| formula | space group | system | method | remark | refractive index at 589 nm | extinction coefficient at 589 nm |
|---|---|---|---|---|---|---|
| Pb3HgTe4 | P4/mmm | at 2 GPa | SCAN | doubtful | 4.315 | 4.454 |